First-principles data

Compound  Symmetry  System  Functional  Remark  net magnetic moment μ [Bohr magnetons per atom]
Co  Fm-3m  (110) surface, 7.5 Å film  DFT-PBE  -  1.69
CoPt  -  film, in (001) orientation,, about 9 Å thick ({311} on the underlying cubic axes), with Ni for the outermost Pt  DFT-PBEsol  -  1.17
NiAs-type chromium antimonide  P63/mmc  (10-10) face, 7.0 Å film  DFT (LDA)  doubtful: a reported test of magnetic order or of stability may not show what is said of it  1.51
monoclinic RuCoNi  P21/m  (100) face, 8.7 Å film  DFT-PBE  -  0.73
CuFeCl4  C2/m  sheet, 1 layer  DFT (LDA)  -  0.83
rhombohedral VFeBr6  R3  nanosheet, 1 layer  rev-vdW-DF2  not the ground state  0.77
MnCoPtNi  -  film, in (110) orientation,, about 8 Å thick (on the ordered crystal's own axes)  AM05  -  1.56
B31 manganese phosphide  -  (001) face, 5.8 Å film  DFT-PBE  -  1.03
monoclinic RuCo4  C2/m  -  DFT-r2SCAN  -  1.63
orthorhombic Fe2Co  Fmmm  (010) face, 4.0 Å film  DFT-PBEsol  -  2.37
LiNiO2  C2/m  (100) surface, 7.1 Å film  DFT (LDA)  -  0.21
EuAl2Si2  P-3m1  (11-20) surface, 8.4 Å film  DFT-PBE  -  1.40
B2 TiCo  Pm-3m  -  DFT-PBE  -  0.44
Mn2NiPtCl8  -  nanosheet  DFT-HSE06  not the ground state  1.00
CoCu  P-6m2  -  optB86b-vdW  -  0.71
L10 NiFe  P4/mmm  (110) surface, 10.5 Å film  WC  -  1.67